Simulation summary

Q: What does PBEsol on r²SCAN+rVV10 geometries give for a suspended 4-cation-layer-thick TiO2 membrane cut parallel to the (101) plane of anatase (I41/amd) (2×1 cell, with 1 × (O replaced by 2 Cl) on each face per 39 Å² cell) (remark: not checked against measurements; these methods wrongly put other TiO2 phases below rutile)?
A: The energy referenced to the bulk rutile-type (P42/mnm) phase and free HCl and H2O molecules at 0 K is 18.4 meV per cation and the relative energy of the corresponding bulk phase (bulk rutile, P42/mnm, taken as zero) is -63.4 meV per cation.